Simulation summary

Mn₂YPN (Cmcm), (100) face, 3.6 Å thick layer; HSE12s; net magnetic moment 1.86 μB per atom
YGeS (P4/nmm), (101) face, 10.3 Å thick layer; DFT (PBEsol); theoretical band gap 0.00 eV